Computed values

* Fe₄Ni, (001)-cut slab, thickness ≈ 7 Å: PBEsol net magnetization 2.41 μB per atom
* AuCrS₂ (R3̄m, no. 166), (112̄0)-oriented surface, 7.1 Å slab: PBE net magnetization 0.75 μB per atom
* VCo3 (I4/mmm): LDA net magnetization 0.38 μB per atom
* ordered CrI₀.₅ClBr₁.₅, atomically thin sheet: PBE net magnetization 0.75 μB per atom
* Fe, (001)-cut slab, thickness ≈ 10 Å, Ru substituted for the outermost Fe: LDA net magnetization 1.79 μB per atom
* AuCoTh (P6₃/mmc, no. 194): LDA net magnetization 0.24 μB per atom
* GdSb (Fm-3m), (001) surface, 15.3 Å film: PBE net magnetization 3.51 μB per atom
* Co₂Rh (P3̄m1, no. 164), (101̄0)-oriented surface, 11.3 Å slab: PBE net magnetization 1.39 μB per atom